DFT results

According to WC, monoclinic MgHgZn₂Te₂Se₂ (space group No. 5) (remark: doubtful: it includes the strain energy of another functional's geometry) has a mixing enthalpy with respect to I4̄2m MgHgZn₂Se₄ and I4̄2m MgHgZn₂Te₄ of 8.308 meV atom⁻¹.